First-principles data

formula  space group  theory  atomic volume [Å^3/atom]
LaAgGa  P-6m2  r²SCAN  24